DFT results

RPBE//r²SCAN+rVV10 predicts that the reaction HF(g) → F(surface) + 1/2 H2(g) on initially bare Pd(111), after adsorbing 3.8 F per nm² (0.79 nm² cell) (remark: r2SCAN+rVV10 missed its lab check; its electronic state is in doubt; r2SCAN+rVV10's magnetism here may be an artefact) has a cumulative average reaction energy up to this coverage, starting from zero of 0.92 eV.